First-principles data

r²SCAN+rVV10 run on AlN(10-10) passivated with one NH2 group on every outermost Al and one H atom on every outermost N, loss peak (mostly the scissor of NH2 bonded to Al) in the infrared difference spectrum (after less before, reacting groups only, field normal to the surface, 20 cm-1 line width) of the step N-H* + SiMe3(NMe2) → N-SiMe3* + HNMe2, 0.9 nm² per periodic cell (remark: the product may have lower forms) finished: vibrational frequency in the harmonic approximation = 1563 cm-1
r²SCAN with HSE06 band edges run on zinc-blende silicon carbide, Ru_i, atoms exchanged with reservoirs of the pure elements (remark: a lower state may be missing; not checked against measurements) finished: defect formation energy at mid-gap = 6.28 eV, ground-state defect charge for E_F − E_V = E_g/2 = 2 e
r²SCAN+rVV10 run on bare Cu(111) surface, reaction HfCp(NMe2)3 → C11H22HfN3* + H* (by C-H scission; HfCp(NMe2)3 = (cyclopentadienyl)tris(dimethylamido)hafnium) at a full inhibitor layer of hexafluoroacetylacetone (enol) (bound by Hhfac → C5HO2F6* + ½ H2; 2.7 per nm²), in-plane cell area 1.48 nm² (remark: an unconfirmed saddle; the inhibitors move aside, over an unknown barrier) finished: q_B(reacting Cu, TS) from Bader charge analysis = 0.06 e, q_B(reacting C, TS) from Bader charge analysis = 0.57 e, q_B(reacting H, TS) from Bader charge analysis = -0.20 e
rev-vdW-DF2 on r²SCAN+rVV10 geometries run on OSG (SiCOH) with a Si-CH2-Si to Si-O-Si ratio of 1:3 (Si32C16O48H32 cell), reaction Si-C + H2O → Si-OH + H-C of one molecule with one Si-C bond, one site picked for a low-lying TS, d(Si–C) = 1.86 Å, attacked Si bound to 3 O + 1 C, leaving C to 2 H + 2 Si, ∠Si–C–X = 110°, 110°, 112° (remark: not checked against measurements; the glass is a bond-switching model) finished: energy of the unreacted molecule adjacent to the bond vs. the isolated molecule and guest-free glass = -0.50 eV
LAK on r²SCAN geometries run on amorphous In-Ga-Zn oxide (In:Ga:Zn = 1:3:2), Zn atom (neighbours O at 1.84, 1.89 and 1.95 Å; nearest metal Ga at 2.91 Å; 2.4 Å from the defect) at an O vacancy (charge +2; the missing O was bonded to 1 Ga and 2 Zn; nearest metals Zn at 2.4 Å, Zn at 2.6 Å, Ga at 2.8 Å, Ga at 3.4 Å and Ga at 3.4 Å) (remark: such values missed their lab check; a learned potential made the glass) finished: ⁶⁷Zn C_Q = 53.9 MHz, asymmetry parameter η of the electric field gradient tensor = 0.40
r²SCAN ΔSCF on r²SCAN+rVV10 geometries run on (0001) face of beta-Si3N4 bearing 6.0 NH2 and 6.0 NH species per square nanometre, C atom (bonded to 3 H and N; one of 6 alike) of intact adsorbed Al(NMe2)3, surface coverage 0.67 nm⁻² (remark: its lab check passed, but had no case like this) finished: C 1s XPS peak position on a binding-energy scale zeroed at the adsorbate-free surface's vacuum level and calibrated with one measured line = 288.99 eV
r²SCAN+rVV10 run on single Mo atom adsorbed on a pseudomorphic Nb bilayer on Ta(110) (remark: this method missed its lab check on metal adatoms; the added element's arrangement is assumed) finished: E_ad, free-atom reference (negative for exothermic adsorption) = -4.276 eV
r²SCAN + a Boltzmann size-effect model run on SrNi3Ge2 (space group #194), (10-10) single crystal, in-plane transport perpendicular to [-12-10], fully diffuse surface scattering (p = 0) (remark: not checked against measurements; its bulk resistivity comes from a calculation that missed its lab check) finished: 295 K resistivity of a 5 nm-thick film = 410 μΩ-cm, 295 K resistivity of a 10 nm-thick film = 301 μΩ-cm, 295 K resistivity of a 20 nm-thick film = 243 μΩ-cm
r²SCAN molecular dynamics run on Si(100)-(2×1) surface with all dimers doubly occupied by H (one per dimer atom), recoil ejection of SiH from the surface, kick 25° from the outward normal at a random open azimuth to the group SiH as a whole, which has 3 Si-Si bonds to the surface and whose Si lies 1.39 Å below the highest atom, 1.18 nm² cell at 0 K, one trajectory after a recoil of 9.44 eV finished: surface-normal KE of SiH at 124.85 fs = 0.19 eV, surface-normal KE of SiH at 175.49 fs = 0.12 eV, surface-normal KE of SiH at 232.69 fs = 0.17 eV
HSE06 hybrid DFT run on m-hafnia, Sn diffusing interstitially, path: the lowest for long-range travel within one plane, charge +4 (remark: a rival form or path lies close; not checked against measurements) finished: ΔP_min, lowest principal value of the transition-state elastic dipole tensor less the orientational average of the ground-state one (P > 0 for expansion) = 1.4 eV, intermediate principal component of the activation elastic dipole, saddle point minus orientation-averaged ground state (positive if it expands the crystal) = 11.2 eV, largest eigenvalue of ΔP_ij = P_ij(saddle) − ⟨P_ij(ground state)⟩ averaged over orientations (positive for lattice expansion) = 20.1 eV
r2SCAN meta-GGA run on Zr (space group P63/mmc), Au on Zr's site at the I2 stacking fault on (0001) (remark: not checked against measurements) finished: segregation energy at the site closest to the fault plane (negative = bound) = -0.107 eV, minimum segregation energy among sites near the fault, negative if attractive = -0.224 eV
transition-state theory on r²SCAN+rVV10 run on TiN(111) covered by a complete O layer continuing the N sublattice, with H on one third of the O atoms, MoOCl4 adsorbed, in-plane cell area 0.93 nm² (remark: not checked against measurements; includes a rearrangement of the surface) finished: Arrhenius activation energy E_a,des for desorption of the intact molecule, T = 250 °C = 1.92 eV, log10(A_des / s⁻¹) for molecular desorption at 250 °C = 18.1, log10(k_des/s⁻¹) for molecular desorption at 150 °C = -4.7, log10(k_des/s⁻¹) for molecular desorption at 250 °C = -0.3, log10(k_des/s⁻¹) for molecular desorption at 350 °C = 2.6, log10(k_des/s⁻¹) for molecular desorption at 450 °C = 4.8